Computed values

reaction Ru(C6H6)* + O* → Ru* + cyclo[CH(O)CHCHCHCHCH]* on Ru(10-15) by rev-vdW-DF2 (remark: the saddle is only one stage's, and another may be higher; DFT didn't follow the whole path) -> dTS(Ru-C), breaking bond 2.20 Å, C-O separation at the saddle point for the nascent bond 1.74 Å, imaginary frequency of the transition state (magnitude, rigid slab) 410 cm-1, net QTAIM charge on the adsorbate in the transition state -0.96 e, ΔZPE‡ (forward) -0.04 eV